wurtzite AlN, pair made of Al-site Be and Al-site Y, charge 0, spin 1/2, about C1 symmetry, nucleus: Al with 4 N at 1.84 to 1.94 Å, 1.94 Å from the atom with the most spin
functional: HSE06
remark: the isotropic part lacks core polarization
isotropic ²⁷Al hyperfine coupling a: -19.3 MHz
axial ²⁷Al hyperfine coupling b (A∥ = a + 2b): 0.75 MHz